{"compound": "alpha-aluminum(III) oxide", "space_group": "R-3c", "system": "nitrogen interstitial, charge +2, spin 1/2, about C1 symmetry, nucleus: Al with 6 O at 1.79 to 2.13 Å, 2.91 Å from the atom with the most spin", "method": "r2SCAN on HSE06 geometries", "remark": "a lower, rearranged state exists; the isotropic part lacks core polarization", "isotropic ²⁷Al hyperfine coupling a [MHz]": 14.2, "axial ²⁷Al hyperfine coupling b (A∥ = a + 2b) [MHz]": 1.83}
{"compound": "wurtzite aluminium nitride", "space_group": "P63mc", "system": "silicon replacing nitrogen, charge +1, spin 1, about Cs symmetry, nucleus: Al with 4 N at 1.86 to 1.93 Å, 4.7 Å from the atom with the most spin, mean of 2 alike", "method": "r2SCAN on HSE06 geometries", "remark": "the isotropic part lacks core polarization", "isotropic ²⁷Al hyperfine coupling a [MHz]": 6.37, "axial ²⁷Al hyperfine coupling b (A∥ = a + 2b) [MHz]": 1.02}